Computed values

Si3CGe2 in P3m1, Sn substituting for Ge (site 1 of 2), 1 in 8 by SevenNet-l3i5 (machine-learned potential) (remark: doubtful: it relaxed to a cell whose proportions differ from the given one's by over 8%) => ΔE_sub 1.01 eV
ThSi2-type yttrium disilicide, substitutional aluminum impurity at the silicon site, 1-in-20 replacement by DFT-HSE06 => ΔE_sub -0.25 eV
PdTaF6, substitutional oxygen impurity at the fluorine site (site 1 of 2) in a sheet, 1-in-24 replacement by SevenNet-l3i5 (machine-learned potential) => ΔE_sub 0.90 eV
Ag5Sn in R32, substitutional copper impurity at the silver site (next to 10 Ag and 2 Sn), 1-in-20 replacement by PET-MAD-S 1.6 (machine-learned potential) => ΔE_sub 0.41 eV
Y5Ge3C in P63/mcm, substitutional silicon impurity at the germanium site, 1-in-12 replacement by PET-MAD-S 1.6 (machine-learned potential) => ΔE_sub 0.44 eV
TaNbMoRh in F-43m, substitutional iridium impurity at the rhodium site, 1-in-8 replacement by DFT-PBEsol => ΔE_sub -0.30 eV
cesium strontium chloride in P4/mbm, substitutional bromine impurity at the chlorine site (2-fold site), 1-in-18 replacement by r2SCAN+rVV10 => ΔE_sub 0.36 eV
Zr3W3Al2C4 in P3m1, substitutional niobium impurity at the zirconium site (site 2 of 3), 1-in-12 replacement by DFT-r2SCAN => ΔE_sub 0.43 eV